Computed values

RPBE + transition-state theory with r²SCAN vibrations gives LuSi (space group Cmcm, orthorhombic) (0.2 atomic percent excess silicon) (remark: the same calculation in r2SCAN missed its lab check on diffusion in compounds; a lower path may exist) an Arrhenius activation energy of the c-axis mass-transport diffusion coefficient of Lu (not the tracer coefficient) at 300 °C of 1.97 eV, a log₁₀(Dc / cm² s⁻¹) for net Lu transport at 100 °C (non-tracer) of -32.3, a log₁₀(Dc / cm² s⁻¹) for net Lu transport at 300 °C (non-tracer) of -23.0 and a log₁₀(Dc / cm² s⁻¹) for net Lu transport at 400 °C (non-tracer) of -20.5.